Simulation summary

bare Mo(110), reaction [C6H17N2Si]* + Mo(NtBu)2(NMe2)2 → NMe2* + [C6H17N2Si]Mo(NtBu)2(NMe2)* (Mo(NtBu)2(NMe2)2 = bis(tert-butylimido)bis(dimethylamido)molybdenum) at a full inhibitor layer of bis(dimethylamino)dimethylsilane (bound by SiMe2(NMe2)2 → SiC6H17N2* + ½ H2; 2.0 per nm²), 1.54 nm² cell, gas at 10 Pa
functional: transition-state theory on rev-vdW-DF2//r2SCAN+rVV10
remark: not checked against measurements; a higher saddle may lie on the way; from a constrained structure, not a true saddle; with estimated vibrations
log10 of the net rate per site in s⁻¹ at 150 °C, ignoring competing reactions: -39.9
log10 of the net rate per site in s⁻¹ at 250 °C, ignoring competing reactions: -33.5
log10 of the net rate per site in s⁻¹ at 350 °C, ignoring competing reactions: -29.2

SiO₂(101) (α-cristobalite, NH₂ coverage 4.9 nm⁻²), reaction NH2* + BuSH → SBu* + NH3 (BuSH = butanethiol), 1.63 nm² supercell, gas pressure 10 Pa
functional: transition-state theory on ωB97M-V//r2SCAN+rVV10
remark: r2SCAN+rVV10 missed its lab check on sticking probabilities; a higher saddle may lie on the way; the slab has a lower form; the surface is metastable, as it has a lower form
log10 of the net rate per site in s⁻¹ at 150 °C, ignoring competing reactions: -8.6
log10 of the net rate per site in s⁻¹ at 250 °C, ignoring competing reactions: -7.4
log10 of the net rate per site in s⁻¹ at 350 °C, ignoring competing reactions: -6.5
log10 of the net rate per site in s⁻¹ at 450 °C, ignoring competing reactions: -5.9

bare TiN(100) slab, reaction [C4H9S]* + SiH2I2 → I* + [C4H9S]SiH2I at a full inhibitor layer of butanethiol (bound by BuSH → C4H9S* + ½ H2; 5.6 per nm²), 1.78 nm² supercell, gas pressure 10 Pa
functional: transition-state theory on r2SCAN+rVV10
remark: not checked against measurements; a higher saddle may lie on the way; an unconfirmed saddle; other bonds change too; the reference layer relaxed to a lower form; with estimated vibrations
log10 of the net rate per site in s⁻¹ at 250 °C, ignoring competing reactions: -15.5
log10 of the net rate per site in s⁻¹ at 400 °C, ignoring competing reactions: -12.0
log10 of the net rate per site in s⁻¹ at 550 °C, ignoring competing reactions: -9.7

bare W(110), reaction [C2H3O2]* + Hf(NEtMe)4 → NEtMe* + [C2H3O2]Hf(NEtMe)3* (Hf(NEtMe)4 = tetrakis(ethylmethylamido)hafnium) at a full inhibitor layer of acetic acid (bound by AcOH → C2H3O2* + ½ H2; 7.4 per nm²), 1.48 nm² cell, gas at 10 Pa
functional: transition-state theory on rev-vdW-DF2//r2SCAN+rVV10
remark: not checked against measurements; a surface atom is drawn up, over an unknown barrier; from a constrained structure, not a true saddle; the final products' energy is unknown; with estimated vibrations
log10 of the net rate per site in s⁻¹ at 150 °C, ignoring competing reactions: -98.4
log10 of the net rate per site in s⁻¹ at 250 °C, ignoring competing reactions: -81.0
log10 of the net rate per site in s⁻¹ at 350 °C, ignoring competing reactions: -69.1

a-TiO₂ with an OH site density of 4.1 sites/nm², reaction C4H12NOSi* + H2 → C4H13NOSi + H* at a full inhibitor layer of bis(dimethylamino)dimethylsilane (bound by SiMe2(NMe2)2 + H* → SiC4H12N* + C2H7N; 2.0 per nm²), 1.46 nm² supercell, gas pressure 10 Pa
functional: transition-state theory on HSE06-D3(BJ)//r2SCAN+rVV10
remark: r2SCAN+rVV10 missed its lab check on layers' densities and losses; one patch of a glass that a learned potential made; the loss may only thin the layer
log10 of the net rate per site in s⁻¹ at 150 °C, ignoring competing reactions: -21.0
log10 of the net rate per site in s⁻¹ at 250 °C, ignoring competing reactions: -15.2
log10 of the net rate per site in s⁻¹ at 350 °C, ignoring competing reactions: -11.4
log10 of the net rate per site in s⁻¹ at 450 °C, ignoring competing reactions: -9.1

a-Al₂O₃ with an OH site density of 7.2 sites/nm², reaction SnCl4 → SnCl3* + Cl*, 1.11 nm² supercell, gas pressure 10 Pa
functional: transition-state theory on ωB97M-V//r2SCAN+rVV10
remark: r2SCAN+rVV10 missed its lab check on sticking probabilities; one patch of a glass that a learned potential made; other bonds change too; the product can fall back, so it assumes a further step that takes 1 s; the slab has a lower form; with estimated vibrations
log10 of the net rate per site in s⁻¹ at 150 °C, ignoring competing reactions: -6.7
log10 of the net rate per site in s⁻¹ at 250 °C, ignoring competing reactions: -5.7
log10 of the net rate per site in s⁻¹ at 350 °C, ignoring competing reactions: -6.3
log10 of the net rate per site in s⁻¹ at 450 °C, ignoring competing reactions: -7.5

a-Si₃N₄ slab terminated by NH₂ (4.3 nm⁻²) and NH (4.3 nm⁻²), reaction NH2* + BuCCH → C6H9* + NH3 (BuCCH = 1-hexyne), 1.16 nm² supercell, gas pressure 10 Pa
functional: transition-state theory on rev-vdW-DF2//r2SCAN+rVV10
remark: this method missed its lab check on sticking probabilities; its edge-sharing tetrahedra may be unusually reactive; one patch of a glass that a learned potential made; the slab has a lower form; with estimated vibrations
log10 of the net rate per site in s⁻¹ at 150 °C, ignoring competing reactions: -15.9
log10 of the net rate per site in s⁻¹ at 250 °C, ignoring competing reactions: -13.0
log10 of the net rate per site in s⁻¹ at 350 °C, ignoring competing reactions: -11.1
log10 of the net rate per site in s⁻¹ at 450 °C, ignoring competing reactions: -9.6

bare (0001) face of ruthenium, reaction CoCp(CO)2 → C7H4CoO2* + H* (by C-H scission; CoCp(CO)2 = dicarbonyl(cyclopentadienyl)cobalt), 1.01 nm² supercell, gas pressure 10 Pa
functional: transition-state theory on rev-vdW-DF2//r2SCAN+rVV10
remark: this method missed its lab check on sticking probabilities; a lower path may exist; assumes that the H is carried off; with estimated vibrations
log10 of the net rate per site in s⁻¹ at 150 °C, ignoring competing reactions: 4.3
log10 of the net rate per site in s⁻¹ at 250 °C, ignoring competing reactions: 4.2
log10 of the net rate per site in s⁻¹ at 350 °C, ignoring competing reactions: 4.2
log10 of the net rate per site in s⁻¹ at 450 °C, ignoring competing reactions: 4.2

bare Cu(111), reaction Hf(NO3)4 → HfN4O12* (with its ring open) at a full inhibitor layer of acetylacetone (enol) (bound by Hacac → C5H7O2* + ½ H2; 2.7 per nm²), 1.48 nm² cell, gas at 10 Pa
functional: transition-state theory on optB88-vdW//r2SCAN+rVV10
remark: not checked against measurements; the inhibitors move aside, over an unknown barrier; with estimated vibrations
log10 of the net rate per site in s⁻¹ at 150 °C, ignoring competing reactions: 4.1
log10 of the net rate per site in s⁻¹ at 250 °C, ignoring competing reactions: 4.0
log10 of the net rate per site in s⁻¹ at 350 °C, ignoring competing reactions: 4.0

a-HfO₂ with an OH site density of 6.7 sites/nm², reaction O-[C5H13O2Si]* + MoO2Cl2 → O-MoO2Cl* + [C5H13O2Si]Cl* at a full inhibitor layer of trimethoxy(propyl)silane (bound by Si(nPr)(OMe)3 + H* → SiC5H13O2* + CH4O; 2.5 per nm²), less one molecule per cell,, 1.19 nm² supercell, gas pressure 10 Pa
functional: transition-state theory on ωB97M-V//r2SCAN+rVV10
remark: not checked against measurements; one patch of a glass that a learned potential made; the product can fall back, so it assumes a further step that takes 1 s; with estimated vibrations
log10 of the net rate per site in s⁻¹ at 250 °C, ignoring competing reactions: -6.5
log10 of the net rate per site in s⁻¹ at 400 °C, ignoring competing reactions: -6.8
log10 of the net rate per site in s⁻¹ at 550 °C, ignoring competing reactions: -8.0

Cu₂O(100) with 5.6 bridging OH per 100 Å² (model for the native oxide on copper), reaction Ru(acac)2(CO)2 → Ru(acac)2(CO)* + CO (Ru(acac)2(CO)2 = bis(acetylacetonato)dicarbonylruthenium), 1.43 nm² supercell, gas pressure 10 Pa
functional: transition-state theory on rev-vdW-DF2//r2SCAN+rVV10
remark: this method missed its lab check on sticking probabilities; with estimated vibrations
log10 of the net rate per site in s⁻¹ at 150 °C, ignoring competing reactions: -13.7
log10 of the net rate per site in s⁻¹ at 250 °C, ignoring competing reactions: -11.8
log10 of the net rate per site in s⁻¹ at 350 °C, ignoring competing reactions: -10.5
log10 of the net rate per site in s⁻¹ at 450 °C, ignoring competing reactions: -9.5